DFT results

HSE06 predicts that Zn_Al in ordered In0.125Al0.875N in Cm (atomically ordered alloy, substitution at the 4b Wyckoff site, 4 neighbouring N atoms, average site–N distance 1.90 Å) has a distance from the Zn atom to its nearest neighbour, N (charge 0) of 2.02 Å, a displacement of the Zn atom from the lattice site (charge 0) of 0.07 Å, a distance from the Zn atom to its nearest neighbour, N (charge -1) of 2.02 Å and a displacement of the Zn atom from the lattice site (charge -1) of 0.02 Å.

DD-RSH-CAM gives Zn_Si in α-Si3N4 (at the 6c position, 4 × N at ⟨d⟩ = 1.73 Å) (remark: this charge state isn't settled) a distance from the Zn atom to its nearest neighbour, N (charge 0) of 1.89 Å, a displacement of the Zn atom from the lattice site (charge 0) of 0.04 Å, a distance from the Zn atom to its nearest neighbour, N (charge -1) of 1.90 Å, a displacement of the Zn atom from the lattice site (charge -1) of 0.07 Å, a distance from the Zn atom to its nearest neighbour, N (charge -2) of 1.93 Å and a displacement of the Zn atom from the lattice site (charge -2) of 0.04 Å.